Computed values

| Formula | Case | Functional | Interatomic Cl-Zr distance in the activated complex (bond made by the reaction) [Å] | Interatomic S-F distance in the activated complex (bond made by the reaction) [Å] | S-Cl separation at the saddle point (bond broken in the reaction) [Å] | Lower bound on the magnitude of the transition-state imaginary frequency [cm^-1] |
|---|---|---|---|---|---|---|
| (-111) surface of β-ZrF4 | ligand transfer F* + SOCl2 → Cl* + SOFCl, which hands Cl to a top Zr atom (originally bonded to 6 F), 1.80 nm² surface cell | r2SCAN+rVV10 | 2.46 | 2.00 | 3.05 | 19 |